First-principles data

Zn<sub>5</sub>SSe<sub>3</sub>Te (Cm, No. 8), neutral tellurium on the selenium site (site 2 of 3), 30-atom cell, from the pure elements
functional: DFT-r2SCAN
formation energy: 0.73 eV